Crystal, Space group, Theory, Remark, Magnetic moment per atom [μ_B/atom]
orthorhombic CsPrCdTe₃, Cmcm, r2SCAN meta-GGA, 4f moments left out, 0.00
tetragonal Ba₃CrTe₄Br, I4/mcm, DFT (PBE), -, 0.00
hexagonal LuIr₂B, P6₂22, DFT (PBE), -, 0.00
K2CoH7, P3m1, DFT (PBE), -, 0.00
Li3La2Bi3, R-3m, r²SCAN+rVV10, -, 0.00
orthorhombic CaAgSb, Pnma, r²SCAN+rVV10, -, 0.00
trigonal Li₂ScCu₂Al, P3m1, DFT (PBE), -, 0.00
tetragonal TlGdCu₂F₈, I422, r2SCAN meta-GGA, -, 0.75
PrAlSi, I41md, r2SCAN meta-GGA, 4f moments left out, 0.00
rhombohedral CaZrN₂, R3̄m, r2SCAN meta-GGA, -, 0.00
skutterudite CoAs3, Im-3, r²SCAN+rVV10, -, 0.00
tetragonal NdMnSiH, P4/nmm, r2SCAN meta-GGA, 4f moments left out, 0.00